Computed values

compound & system & method & remark & isotropic hyperfine constant a(²⁹Si) [MHz] & silicon-29 dipolar hyperfine coupling constant (A∥ − A$_{iso}$)/2 [MHz] \\
\hline
diamond cubic silicon & Si-Ge pair (Si$_{\mathrm{i}}$–Ge$_{\mathrm{Si}}$), charge -1, spin 1/2, about Cs symmetry, nucleus: Si with 3 Si at 2.29 to 2.47 Å and 1 Ge at 2.50 Å, part of the defect, 2.5 Å from the atom with the most spin & DD-PBE0 on HSE06 geometries & probably depends on the cell's size; sensitive to the k-mesh; the isotropic part lacks core polarization & -7.86 & -13.2 \\